r²SCAN+rVV10 predicts that a surface Ru atom (bonded to 9 Ru, and to 2 C and Co of the adsorbate; 1.0 Å below the adsorbate-free surface's top heavy atom) beside reacted dicobalt hexacarbonyl tert-butylacetylene (split into C12H9Co2O6 (on O and Ru) and H (on Ru)) on Ru(0001) surface with a 1/4 ML p(2×2) oxygen adlayer in hcp hollow sites (0.57 nm⁻² coverage) (remark: other products may be lower) has a shortest bond length Ru-Ru of 2.65 Å, a longest bond length Ru-Ru of 2.74 Å, a shortest bond length Ru-C (to the adsorbate) of 2.18 Å, a longest bond length Ru-C (to the adsorbate) of 2.19 Å and a bond length Ru-Co (to the adsorbate) of 2.58 Å.